Simulation summary

Al-doped BaTiO3 perovskite with 1 Al on Ti sites and 1 interstitial hydrogen per 8 f.u. (most stable configuration found, fully relaxed, P1 symmetry, pseudocubic a ≤ b ≤ c) was studied in PBEsol on r²SCAN+rVV10 geometries (remark: not checked against measurements), where its mean Born effective charge of H along a equals 0.35 e, its mean Born effective charge of H along b equals 0.48 e and its mean Born effective charge of H along c equals 0.72 e.